Calculated properties

C$_{12}$H$_{22}$N$_{10}$O$_{8}$ (P$\bar{1}$) / r2SCAN+rVV10 / electron DOS mass m$_{de}$: 7.4 m0 / effective density of states in the conduction band at room temperature: 5.1e+20 per cm³ / energy offset of the second conduction band from the first: 1.89 eV / hole effective mass: 19 m0 / density-of-states mass m$_{d}$* for holes: 9.9 m0 / effective density of states at the valence band edge at room temperature: 7.8e+20 per cm³
Rb$_{2}$ZrBr$_{2}$Cl$_{4}$ (I4/mmm) / r2SCAN+rVV10 shifted to the HSE06 gap / refractive index n (λ → ∞): 1.82 / electronic dielectric constant: 3.33 / n at 589 nm: 1.87 / optical birefringence (λ → ∞): 0.043 / birefringence at 589 nm: 0.054 / reciprocal dispersive power: 23
Mn2NbGa (Fm-3m) / DFT-r2SCAN / absorptive part of the interband relative permittivity at 3 eV: 16 / absorptive part of the interband relative permittivity at 5 eV: 11
LaInGa$_{2}$ (P4/mmm) / DFT-r2SCAN / lightness in the CIE L*a*b* color space: 89 / color coordinate a*: 0.00 / CIELAB b* (+ yellow, − blue): 1 / colour coordinate C* (CIELAB): 1
La$_{2}$CeSi$_{2}$ (P4/mbm) / DFT-r2SCAN / mean atoms-in-molecules (AIM) basin volume for La: 25.7 Å3 / mean atoms-in-molecules (AIM) basin volume for Ce: 28.8 Å3 / mean atoms-in-molecules (AIM) basin volume for Si: 28.9 Å3
LaPtPO (P4/nmm) / DFT-r2SCAN / first-neighbor distance r(La–O): 2.40 Å / first-neighbor distance r(Pt–P): 2.40 Å
RbAgPu$_{2}$Cl$_{8}$ (P2/m) / r2SCAN+rVV10 / magnetic moment per atom: 0.0 Bohr magnetons per atom
TaO$_{2}$At (Cmcm) / r2SCAN shifted to the HSE06 gap with spin–orbit coupling / refractive index n (λ → ∞): 2.76 / electronic dielectric constant: 7.64 / n at 589 nm: 2.76 / optical birefringence (λ → ∞): 0.027 / birefringence at 589 nm: 0.226 / E$_{onset}$ (direct absorption, α = 1/μm): 1.28 eV
Ag2C2O5 (P1) / DFT-r2SCAN / band-gap shift per unit pressure: 20.6 meV/GPa / calculated volume deformation potential of the band gap a$_{V}$: -0.68 eV / calculated direct band gap deformation potential ∂E$_{g}$,dir/∂ln V: -0.69 eV / incompressibility K: 32.9 GPa
Zr$_{2}$GaN (P6$_{3}$/mmc) / DFT-r2SCAN / unscreened Drude plasma energy: 4.04 eV / lowest unscreened intraband plasma energy over electric-field directions: 3.79 eV / energy of the lowest plasmon mode: 15.38 eV / solar absorptance of an opaque sample: 44 % / visible light transmittance of a 10 nm film: 18 % / width of the hyperbolic region: 0.00 eV
Cu$_{2}$Au$_{3}$Zn$_{3}$ (P$\bar{6}$2m) / DFT-r2SCAN / mean atoms-in-molecules (AIM) basin volume for Cu: 11.6 Å3 / mean atoms-in-molecules (AIM) basin volume for Au: 20.2 Å3 / mean atoms-in-molecules (AIM) basin volume for Zn: 12.8 Å3
LiMg$_{4}$PdAu$_{2}$ (R$\bar{3}$m) / DFT-r2SCAN / density of states at the Fermi energy: 0.28 per eV per atom
Ba$_{2}$Rh$_{6}$SnAs (R$\bar{3}$) / DFT-r2SCAN / width of the hyperbolic region: 0.00 eV / interband ε$_{2}$ averaged over 800–2500 nm: 32
Ca$_{2}$Mg$_{3}$Cu (P6$_{3}$/mmc) / DFT-r2SCAN / Bader partial charge averaged over Ca sites: 1.24 e / Bader partial charge averaged over Mg sites: 0.15 e / Bader partial charge averaged over Cu sites: -2.91 e
Zr$_{3}$NiIr$_{2}$Al$_{3}$ (P$\bar{6}$2m) / DFT-r2SCAN (remark: metallic, and in good metals electrons carry most of the heat) / bulk/shear modulus ratio: 2.42 / longitudinal speed of sound: 5.44 km/s / shear-wave speed c$_{s}$: 2.81 km/s / average speed of sound: 3.14 km/s / T$_{D}$: 365 K / minimal lattice thermal conductivity (k$_{min}$): 0.94 W m⁻¹ K⁻¹
Mg$_{3}$Pd$_{2}$Zn$_{4}$ (C2/m) / DFT-r2SCAN / absorptive part of the interband relative permittivity at 3 eV: 10 / absorptive part of the interband relative permittivity at 5 eV: 3.8